GGA-PBEsol gives InScN2 (P3m1) a total energy minus that of the P-3m1 configuration in which 50% of pairs are unlike of 16.68 meV atom⁻¹.